Computed values

Task: estimate the r2SCAN+rVV10 shifted to the HSE06 gap result for RbK2In3Br6 in C2/m.
Answer: direct absorption edge (α = 1 μm⁻¹) 3.58 eV, calculated offset of the absorption onset above the band gap 0.22 eV, direct absorption edge (α = 10 μm⁻¹) 4.11 eV, α$_{direct}$ at λ = 589 nm 0.00 per μm and η$_{max}$ of an ideal 0.5 μm thick solar cell (direct transitions only) 1.1 %

Q: What does r2SCAN+rVV10 give for Ba$_{2}$ScAs$_{2}$ in Ibam?
A: The barium 5d density of states at the Fermi energy per eV per barium atom is 0.54, the scandium 3d density of states at the Fermi energy per eV per scandium atom is 0.77, the arsenic 4s density of states at the Fermi energy per eV per arsenic atom is 0.002 and the arsenic 4p density of states at the Fermi energy per eV per arsenic atom is 0.041.

Q: What does r2SCAN give for Ca$_{2}$LaZn$_{6}$ in P6/mmm?
A: The reflectance at a wavelength of 450 nm is 64 %, the reflectance at a wavelength of 550 nm is 67 %, the reflectance at a wavelength of 633 nm is 77 % and the reflectance at a wavelength of 650 nm is 78 %.

Q: What does r2SCAN give for K$_{3}$NiO$_{2}$ in P4$_{2}$/mnm?
A: The rigidity modulus is 14.6 GPa, the elastic modulus (E) is 38.3 GPa, the Poisson's ratio (μ) is 0.31, the crystallographic density D$_{x}$ is 2.74 g/cc, the bulk modulus under hydrostatic loading is 31.2 GPa and the A^U is 1.8.

Task: estimate the r2SCAN result for TiAuZnAl in Pmmm.
Answer: imaginary part of the dielectric constant due to interband transitions at 0.5 eV 57, imaginary part of the dielectric constant due to interband transitions at 0.75 eV 50, imaginary part of the dielectric constant due to interband transitions at 1 eV 36, imaginary part of the dielectric constant due to interband transitions at 1.25 eV 28, imaginary part of the dielectric constant due to interband transitions at 1.5 eV 23 and imaginary part of the dielectric constant due to interband transitions at 2 eV 15

Q: What does r2SCAN give for Mn$_{2}$RhZn in F$\bar{4}$3m?
A: The formation energy is -0.3 eV atom⁻¹.

Task: estimate the r2SCAN result for PdCrSnO6 in P42nm.
Answer: conduction-band effective mass 10.00 m0

Task: estimate the r2SCAN+U result for LaCuZnFeO6 in Pc.
Answer: cell volume per atom 11 Å^3/atom

Task: estimate the r2SCAN result for InRhTeO$_{6}$ in P$\bar{3}$1c.
Answer: mean Bader effective charge Q$_{B}$ of In 2.07 e, mean Bader effective charge Q$_{B}$ of Rh 1.43 e, mean Bader effective charge Q$_{B}$ of Te 3.37 e and mean Bader effective charge Q$_{B}$ of O -1.15 e

Q: What does r2SCAN give for MgRhCu$_{2}$ in F$\bar{4}$3m?
A: The formation energy is -0.1 eV atom⁻¹.

Q: What does r2SCAN+rVV10 give for C$_{11}$H$_{9}$BrN$_{4}$S in Pc?
A: The 3p-projected electron count per S site in the occupied bands is 3.9, the band center ε_3p − E$_{VBM}$ of occupied S states is -2.94 eV, the 4p-projected electron count per Br site in the occupied bands is 5.0 and the band center ε_4p − E$_{VBM}$ of occupied Br states is -2.82 eV.

Task: estimate the HSE06 result for CsCaAsS$_{4}$ in P2$_{1}$/m.
Answer: calculated electronic band gap 3.1 eV